Simulation summary

| Compound | Space group | Theory | Result |
|---|---|---|---|
| Rb2TlIrO4 | I-4m2, #119 | r²SCAN shifted to the HSE06 gap | refractive index n (λ → ∞) 2.26; high-frequency dielectric constant 5.11; refractive index n (λ = 589 nm) 2.02; birefringence Δn at long wavelengths 0.459; double refraction for 589 nm light 0.495; direct absorption onset at α = 1 μm⁻¹ 1.78 eV |
| KNaBr2 | R-3m, #166 | r²SCAN+rVV10 shifted to the HSE06 gap | refractive index n (λ → ∞) 1.65; high-frequency dielectric constant 2.73; refractive index n (λ = 589 nm) 1.68; birefringence Δn at long wavelengths 0.003; double refraction for 589 nm light 0.003; Abbe number 37 |
| AlWO4 | C2/m, #12 | r²SCAN+U shifted to the HSE06 gap | refractive index n (λ → ∞) 2.35; high-frequency dielectric constant 5.54; refractive index n (λ = 589 nm) 2.49; birefringence Δn at long wavelengths 0.489; double refraction for 589 nm light 0.628; direct absorption onset at α = 1 μm⁻¹ 2.50 eV |
| Li4Ca3Sn2N6 | C2/m, #12 | r²SCAN shifted to the HSE06 gap | refractive index n (λ → ∞) 2.29; high-frequency dielectric constant 5.23; refractive index n (λ = 589 nm) 2.44; birefringence Δn at long wavelengths 0.114; double refraction for 589 nm light 0.147; direct absorption onset at α = 1 μm⁻¹ 2.62 eV |
| Sr3Mn2O6 | R-3c | r²SCAN+U shifted to the HSE06 gap | refractive index n (λ → ∞) 2.06; high-frequency dielectric constant 4.25; refractive index n (λ = 589 nm) 2.14; birefringence Δn at long wavelengths 0.110; double refraction for 589 nm light 0.145; Abbe number 17 |
| Li2SrGeO4 | P3_121, #152 | r²SCAN shifted to the HSE06 gap | refractive index n (λ → ∞) 1.71; high-frequency dielectric constant 2.93; refractive index n (λ = 589 nm) 1.73; birefringence Δn at long wavelengths 0.002; double refraction for 589 nm light 0.003; Abbe number 52 |
| C14H19NO2 | P2_1, #4 | r²SCAN+rVV10 shifted to the HSE06 gap | refractive index n (λ → ∞) 1.69; high-frequency dielectric constant 2.85; refractive index n (λ = 589 nm) 1.72; birefringence Δn at long wavelengths 0.228; double refraction for 589 nm light 0.260; Abbe number 26 |
| BiTeCl | P6_3mc, #186 | r²SCAN+rVV10 shifted to the HSE06 gap | refractive index n (λ → ∞) 2.99; high-frequency dielectric constant 8.93; refractive index n (λ = 589 nm) 3.50; birefringence Δn at long wavelengths 0.316; double refraction for 589 nm light 0.526; direct absorption onset at α = 1 μm⁻¹ 2.13 eV |
| KIrH2Cl8 | P-1, #2 | r²SCAN+rVV10 shifted to the HSE06 gap | refractive index n (λ → ∞) 2.44; high-frequency dielectric constant 5.93; refractive index n (λ = 589 nm) 1.89; birefringence Δn at long wavelengths 0.441; double refraction for 589 nm light 1.552; direct absorption onset at α = 1 μm⁻¹ 1.18 eV |
| Mn3Cr3Ti2O16 | P1, #1 | r²SCAN+U shifted to the HSE06 gap | refractive index n (λ → ∞) 2.49; high-frequency dielectric constant 6.19; refractive index n (λ = 589 nm) 2.77; birefringence Δn at long wavelengths 0.262; double refraction for 589 nm light 0.478; direct absorption onset at α = 1 μm⁻¹ 2.26 eV |
| Cs2RbGe2Cl7 | C2/m, #12 | r²SCAN+rVV10 shifted to the HSE06 gap | refractive index n (λ → ∞) 1.95; high-frequency dielectric constant 3.81; refractive index n (λ = 589 nm) 2.09; birefringence Δn at long wavelengths 0.026; double refraction for 589 nm light 0.077; direct absorption onset at α = 1 μm⁻¹ 2.59 eV |
| FeVCl6 | C2/c, #15 | r²SCAN+U+rVV10 shifted to the HSE06 gap | refractive index n (λ → ∞) 2.02; high-frequency dielectric constant 4.07; refractive index n (λ = 589 nm) 2.14; birefringence Δn at long wavelengths 0.096; double refraction for 589 nm light 0.146; direct absorption onset at α = 1 μm⁻¹ 2.51 eV |
| Ag2TeSeS2 | Cc | r²SCAN+rVV10 shifted to the HSE06 gap | refractive index n (λ → ∞) 3.03; high-frequency dielectric constant 9.20; refractive index n (λ = 589 nm) 3.91; birefringence Δn at long wavelengths 0.218; double refraction for 589 nm light 0.504; direct absorption onset at α = 1 μm⁻¹ 2.05 eV |
| RaAmO3 | R-3c | r²SCAN shifted to the HSE06 gap | refractive index n (λ → ∞) 2.35; high-frequency dielectric constant 5.52; refractive index n (λ = 589 nm) 2.62; birefringence Δn at long wavelengths 0.382; double refraction for 589 nm light 0.703; direct absorption onset at α = 1 μm⁻¹ 2.86 eV |
| C18H28CoN14O2S2 | P-1, #2 | r²SCAN+rVV10 shifted to the HSE06 gap | refractive index n (λ → ∞) 1.65; high-frequency dielectric constant 2.73; refractive index n (λ = 589 nm) 1.67; birefringence Δn at long wavelengths 0.175; double refraction for 589 nm light 0.190; Abbe number 48 |
| In2CrZr2Se6 | C2/m, #12 | r²SCAN+rVV10 shifted to the HSE06 gap | refractive index n (λ → ∞) 3.90; high-frequency dielectric constant 15.2; refractive index n (λ = 589 nm) 3.78; birefringence Δn at long wavelengths 0.694; double refraction for 589 nm light 0.237; direct absorption onset at α = 1 μm⁻¹ 0.72 eV |